Computed values

PBEsol on r²SCAN+rVV10 geometries predicts that a free-standing (101) film of 6 cation layers cut from tetragonal (P42/nmc) ZrO2 (indexed on a 3.6 × 3.6 × 5.2 Å cell, bare, doped with 2 Dy for Zr and 1 O vacancy per 45 Å² cell, dopants in the second cation layer) (remark: the same calculation in r2SCAN+rVV10 missed its lab check; the doped film is only metastable with the dopants in the middle) has a segregation energy from the film's middle (negative if favorable) of -0.406 eV per Dy.